Simulation summary

CoPdAg2In [P3m1, #156], +2.4% biaxial strain in the (0001) plane by LDA → magnetization M 0.35 μB per atom
IrPt2Fe [Pmmm, #47] by MN15-L (remark: not the ground state) → magnetization M 1.23 μB per atom
NiZrF6 [Fm-3m, #225], +1.5% biaxial strain in the (001) plane by AM05 → magnetization M 0.25 μB per atom
Mn6InGaC2 [Fm-3m, #225], +1% uniaxial strain along [001] by PBEsol → magnetization M 0.82 μB per atom